Within HSE06-D3(BJ)//r²SCAN+rVV10, the reaction SiH3(g) + Cl* → SiH3Cl(g) (abstraction by a radical) at a surface Si atom on Si(111) with chlorine termination (1.15 nm² supercell) (remark: its k-points omit Γ, so the gap may be too wide) is found to have an energy of the slab's lowest unoccupied state relative to the vacuum level after reaction and removal of any gas-phase product of -4.80 eV.